Calculated properties

Calculations on Lu3PtTeI2 in R3m with optB86b-vdW yield a calculated band gap of 0.00 eV.
With HSE06 hybrid DFT, we obtain for beta-SrCN2 in R-3m a calculated band gap of 4.43 eV.
With r2SCAN meta-GGA, we obtain for ZrCo2Si2 in #139 a calculated band gap of 0.00 eV.
With HSE06+D3, we obtain for LaSeI in #166 a calculated band gap of 3.25 eV.